Simulation summary

CaCr4O8 (space group R-3m) was studied in r2SCAN, where its Curie point T_c equals 195 K, its mean-field ordering temperature equals 343 K, its Weiss temperature θ_W equals 316 K, its total magnon bandwidth W_mag equals 108 meV, its magnon stiffness equals 54 meV Å² and its exchange stiffness equals 1.4 pJ/m.

Within r2SCAN, SrY (space group P4/nmm) is found to have an on-site magnetic moment m_Sr of -0.06 μB.

Within r2SCAN+rVV10, amorphous Sb33Se45Te22 is found to have an average coordination number of 2.440.

Within r2SCAN, Li4GdOsO6 (space group C2, #5) is found to have an EFG tensor eigenvalue V_zz for Os of -2.76 ×10²¹ V/m² and an EFG asymmetry parameter η at the Os site of 0.88.

Fe0.57W0.14Al0.08B0.21 glass was studied in r2SCAN (remark: a learned potential made the glass; the density missed its lab check), where its modulus of elasticity in tension equals 166.997 GPa, its mean coordination by solid-angle shells equals 12.053 and its mean bond length by solid-angle shells equals 2.515 Å.

the interface between Nb3Mo and SiO2 was studied in r2SCAN (remark: a learned potential made the glass), where its unrelaxed W_sep equals 1.972 J/m2.

Y2RhPtAl4 (space group Amm2) was studied in r2SCAN, where its EFG asymmetry parameter η at the Rh site equals 0.70, its EFG tensor eigenvalue V_zz for Pt equals 12.3 ×10²¹ V/m² and its EFG asymmetry parameter η at the Pt site equals 0.55.

Within r2SCAN, the Mössbauer signal from 193Ir nuclei in Y9Mg4Ir (space group P63/mmc, #194) is found to have a QS(Ir) of 6.22 mm/s, an EFG tensor eigenvalue V_zz for Ir of 40.3 ×10²¹ V/m² and an EFG asymmetry parameter η at the Ir site of 0.00.

Within r2SCAN with HSE06 band edges, F on O's site in bixbyite In2O3 (space group Ia-3) (remark: further charges may be stable; Its formation energy is below zero at every Fermi level, so either the crystal takes up this defect in bulk, or a competing phase that would limit it isn't listed) is found to have a charge-state transition level (+/0) referenced to the VBM of 2.57 eV.

Within r2SCAN with spin–orbit coupling, MnNi5Se (space group P4/mmm, #123) is found to have an orbital magnetic moment of manganese with spins along c of 0.013 μB and an orbital moment of Mn for a-axis magnetisation of 0.013 μB.

Cs8Br4Cl3 (space group C2/m) was studied in HSE06, where its calculated direct band gap equals 0.83 eV.

A W_Zn center in double perovskite Sr2ZnWO6 (space group P21/c, #14) was studied in r2SCAN with HSE06 band edges (remark: further charges may be stable; The perfect crystal gains by a distortion that a defect or a carrier set off in another calculation, so it is probably unstable at 0 K, and these numbers are for the undistorted form), where its zero-phonon transition energy for hole capture by the q = +1 defect equals 3.60 eV, its structural relaxation energy after a defect of charge +1 captures a hole equals 0.66 eV, its mean phonon energy ħω for hole capture at q = +1 equals 64 meV, its lower bound to the Huang-Rhys S factor for hole capture at a centre in charge state +1 equals 10.4, its classical NMP hole-capture barrier (initial charge state +1) equals 3.28 eV and its peak emission energy E_em for hole capture at charge +1 (if radiative) equals 2.94 eV.

Within r2SCAN, UOsB4 (space group Cmmm, #65) is found to have an EFG tensor eigenvalue V_zz for Os of -5.10 ×10²¹ V/m², an EFG asymmetry parameter η at the Os site of 0.66, an absolute value of the nuclear quadrupole coupling constant of osmium of 106 MHz and a highest-frequency Os NQR line of 56.8 MHz.

Cu2Sc2Ge4O13 (space group P21/m, #11) was studied in r2SCAN, where its rms displacement of Cu along the a axis at 298 K equals 0.105 Å, its RMS atomic displacement (Cu, b axis, 298 K) equals 0.109 Å, its u_rms of Cu along c at 298 K equals 0.069 Å, its rms displacement of Sc along the a axis at 298 K equals 0.075 Å, its RMS atomic displacement (Sc, b axis, 298 K) equals 0.071 Å and its u_rms of Sc along c at 298 K equals 0.066 Å.

Within r2SCAN, LaIrB (space group Cmce, #64) is found to have an absolute value of the nuclear quadrupole coupling constant of iridium of 841 MHz and a highest-frequency Ir NQR line of 483 MHz.

Ba2RuIrSi2 (space group P-4m2, #115) was studied in r2SCAN+rVV10, where its EFG tensor eigenvalue V_zz for Ir equals 24.0 ×10²¹ V/m², its EFG asymmetry parameter η at the Ir site equals 0.00, its absolute value of the nuclear quadrupole coupling constant of iridium equals 473 MHz and its highest-frequency Ir NQR line equals 237 MHz.